DFT results

Q: What does DFT (r2SCAN) give for YSc₂Se₄ (Cmcm, no. 63)?
A: The absorption of a small sphere in water (400 to 700 nm) is 2.3 μm²/μm³ and the absorption of a small sphere in water (700 to 1350 nm) is 10 μm²/μm³.

Task: estimate the DFT (r2SCAN) result for CaCuGa (Pnma, no. 62).
Answer: absorption of a small sphere in water (400 to 700 nm) 21 μm²/μm³ and absorption of a small sphere in water (700 to 1350 nm) 6.0 μm²/μm³

Q: What does DFT (r2SCAN) give for Ir₂VGa (I4/mmm, no. 139)?
A: The absorption of a small sphere in water (400 to 700 nm) is 6.6 μm²/μm³ and the absorption of a small sphere in water (700 to 1350 nm) is 3.6 μm²/μm³.

Q: What does DFT (r2SCAN) give for Sc₄IrCu₂Al (R3̄m, no. 166)?
A: The absorption of a small sphere in water (400 to 700 nm) is 18 μm²/μm³ and the absorption of a small sphere in water (700 to 1350 nm) is 7.6 μm²/μm³.

Q: What does DFT (r2SCAN) give for LaTi₂Al₂₀ (Fd3̄m, no. 227)?
A: The absorption of a small sphere in water (400 to 700 nm) is 11 μm²/μm³ and the absorption of a small sphere in water (700 to 1350 nm) is 2.1 μm²/μm³.

Q: What does DFT (r2SCAN) give for LaAuZnIn (F-43m)?
A: The absorption of a small sphere in water (400 to 700 nm) is 24 μm²/μm³ and the absorption of a small sphere in water (700 to 1350 nm) is 3.3 μm²/μm³.

Q: What does r2SCAN+rVV10 give for BaPd2SnSe4 (I-42m)?
A: The absorption of a small sphere in water (400 to 700 nm) is 16 μm²/μm³ and the absorption of a small sphere in water (700 to 1350 nm) is 8.1 μm²/μm³.

Task: estimate the DFT (r2SCAN) result for Pt₅CdAs (P4/mmm, no. 123).
Answer: absorption of a small sphere in water (400 to 700 nm) 13 μm²/μm³ and absorption of a small sphere in water (700 to 1350 nm) 3.3 μm²/μm³

Q: What does DFT (r2SCAN) give for BaPdZn (P6₃/mmc, no. 194)?
A: The absorption of a small sphere in water (400 to 700 nm) is 26 μm²/μm³ and the absorption of a small sphere in water (700 to 1350 nm) is 7.6 μm²/μm³.

Task: estimate the DFT (r2SCAN) result for LaMgAg₄Al₂ (R3̄m, no. 166).
Answer: absorption of a small sphere in water (400 to 700 nm) 23 μm²/μm³ and absorption of a small sphere in water (700 to 1350 nm) 4.0 μm²/μm³

Task: estimate the r2SCAN+rVV10 result for BaCaHgBi₂ (Cmc2₁, no. 36).
Answer: absorption of a small sphere in water (400 to 700 nm) 11 μm²/μm³ and absorption of a small sphere in water (700 to 1350 nm) 1.7 μm²/μm³

Q: What does r2SCAN+rVV10 give for Ba₂Ni₂Si (R3̄m, no. 166)?
A: The absorption of a small sphere in water (400 to 700 nm) is 24 μm²/μm³ and the absorption of a small sphere in water (700 to 1350 nm) is 8.2 μm²/μm³.

Q: What does DFT (r2SCAN) give for La₂Au₂Zn (P4/mbm, no. 127)?
A: The absorption of a small sphere in water (400 to 700 nm) is 27 μm²/μm³ and the absorption of a small sphere in water (700 to 1350 nm) is 5.1 μm²/μm³.

Task: estimate the DFT (r2SCAN) result for MoGa4 (Im-3m).
Answer: absorption of a small sphere in water (400 to 700 nm) 9.0 μm²/μm³ and absorption of a small sphere in water (700 to 1350 nm) 3.0 μm²/μm³

Q: What does DFT (r2SCAN) give for Ca4Pt (I41/amd)?
A: The absorption of a small sphere in water (400 to 700 nm) is 62 μm²/μm³ and the absorption of a small sphere in water (700 to 1350 nm) is 5.6 μm²/μm³.

Task: estimate the DFT (r2SCAN) result for Ba₂Ag₂Ga₃ (C2/m, no. 12).
Answer: absorption of a small sphere in water (400 to 700 nm) 20 μm²/μm³ and absorption of a small sphere in water (700 to 1350 nm) 5.7 μm²/μm³

Task: estimate the DFT (r2SCAN) result for Ta₃WMn₂ (P4/mmm, no. 123).
Answer: absorption of a small sphere in water (400 to 700 nm) 9.0 μm²/μm³ and absorption of a small sphere in water (700 to 1350 nm) 3.8 μm²/μm³

Task: estimate the r2SCAN+rVV10 result for La4ScSb5 (I4/mmm).
Answer: absorption of a small sphere in water (400 to 700 nm) 13 μm²/μm³ and absorption of a small sphere in water (700 to 1350 nm) 4.8 μm²/μm³

Q: What does DFT (r2SCAN) give for La₂RhAu₃Sn₄ (P4̄m2, no. 115)?
A: The absorption of a small sphere in water (400 to 700 nm) is 18 μm²/μm³ and the absorption of a small sphere in water (700 to 1350 nm) is 6.1 μm²/μm³.

Q: What does DFT (r2SCAN) give for SrPd₂Sb₂ (P2₁/m, no. 11)?
A: The absorption of a small sphere in water (400 to 700 nm) is 30 μm²/μm³ and the absorption of a small sphere in water (700 to 1350 nm) is 6.0 μm²/μm³.

Task: estimate the DFT (r2SCAN) result for Ag6InGa5 (C2/m).
Answer: absorption of a small sphere in water (400 to 700 nm) 7.9 μm²/μm³ and absorption of a small sphere in water (700 to 1350 nm) 2.6 μm²/μm³

Task: estimate the DFT (r2SCAN) result for SrNi2Ga2 (Fddd).
Answer: absorption of a small sphere in water (400 to 700 nm) 28 μm²/μm³ and absorption of a small sphere in water (700 to 1350 nm) 6.2 μm²/μm³

Task: estimate the DFT (r2SCAN) result for ScZr₃Al₂ (Pnma, no. 62).
Answer: absorption of a small sphere in water (400 to 700 nm) 14 μm²/μm³ and absorption of a small sphere in water (700 to 1350 nm) 4.4 μm²/μm³

Task: estimate the DFT (r2SCAN) result for Nb₁₄MoZn (P4/mmm, no. 123).
Answer: absorption of a small sphere in water (400 to 700 nm) 13 μm²/μm³ and absorption of a small sphere in water (700 to 1350 nm) 3.0 μm²/μm³